decomposition of surface-bound RhF₆ to surface-bound RhF₅ and F on Rh(111) with 23.8 coadsorbed B atoms per nm², 1.01 nm² of surface per periodic cell by r²SCAN+rVV10//rev-vdW-DF2 (remark: the same calculation in rev-vdW-DF2 missed its lab check on clean surfaces' barriers; the layer has a lower arrangement that the search missed; the surface itself rearranges; counts from the reactant's rearranged layer; the slab's lower magnetic state isn't used) => E_TS − E(gas-phase reactant) -7.65 eV